Computed values

When Cr1 Mo1 O3 (#161) (start: HSE06) is calculated with spin-polarised G₀W₀@HSE06, the margin from the conduction edge up to the lowest empty d level by G0W0 from HSE06 is 0.00 eV.